Computed values

| Crystal | Case | Theory | Remark | Initial-state O 1s core-level binding energy shift relative to the O average in the defect-free film [eV] | O 1s BE shift (initial state only, same atom, defective minus pristine) [eV] |
|---|---|---|---|---|---|
| InGaZnO4 (amorphous) | O atom (bonded to 2 Ga and 1 Zn; 3.91 Å from the defect) at an O vacancy (charge 0; the missing O was bonded to 2 In and 1 Ga; nearest metals In at 1.4 Å, Ga at 1.7 Å, In at 2.2 Å, Ga at 3.7 Å and Ga at 3.7 Å) | r²SCAN | not checked against measurements; a learned potential made the glass; with the core hole its sign may differ | -0.13 | 0.10 |